Task: estimate the r²SCAN+rVV10 result for the SnS-type SnSe monolayer (at -2% strain along the zigzag axis with the other axis held, in a form with the cell's two metals shifted opposite ways, on the polar form's lattice) (remark: not checked against measurements).
Answer: energy difference ΔE relative to the polar phase 60.84 meV per 4-atom cell

Q: What does DFT (LDA) give for SnS-structured SnS in the monolayer limit (at -2% strain along the armchair axis with the other axis held, in a form with no polar shift, on the polar form's lattice) (remark: not checked against measurements; it has no polar well)?
A: The energy difference ΔE relative to the polar phase is 0.00 meV per 4-atom cell.

Q: What does r²SCAN+rVV10 give for the SnS-type SnTe monolayer (at +2% biaxial strain, in a form with the polar displacement turned along the zigzag axis, on the polar form's lattice) (remark: not checked against measurements)?
A: The energy difference ΔE relative to the polar phase is 22.39 meV per 4-atom cell.

Q: What does DFT (r2SCAN) give for the SnS-type GeSe monolayer (at +2% strain along the armchair axis with the other axis held, in a form with no polar shift, on the polar form's lattice) (remark: not checked against measurements)?
A: The energy difference ΔE relative to the polar phase is 856.57 meV per 4-atom cell.